First-principles data

r²SCAN + T-matrix and Boltzmann transport predicts that substitutional phosphorus on the silicon site (P_Si) in 4H-SiC (4H polytype, quasicubic silicon site, +1 charge state, defect density 1 × 10²⁰ cm⁻³, without phonon-electron scattering, orientational average) (remark: this method missed its lab check on dopants that give free carriers; the defect's scattering is probably a little low) has a relative decrease in lattice thermal conductivity κL at room temperature of 3.6 % and an excess thermal resistivity at room temperature of 0.087 m K/kW.